Simulation summary

- Y4Se5Te (space group C2/m), neutral Se vacancy (site 2 of 3), 30-atom cell: r²SCAN mean radial shift ⟨Δr⟩ of the defect's first neighbours (negative if inward) 0.394 angstrom, largest atomic shift in the host crystal 0.425 angstrom
- GaAl7As4Sb4 (space group R3m), neutral Al-on-As antisite (site 4 of 4), 48-atom cell: GGA-PBEsol mean radial shift ⟨Δr⟩ of the defect's first neighbours (negative if inward) 0.060 angstrom, largest atomic shift in the host crystal 0.107 angstrom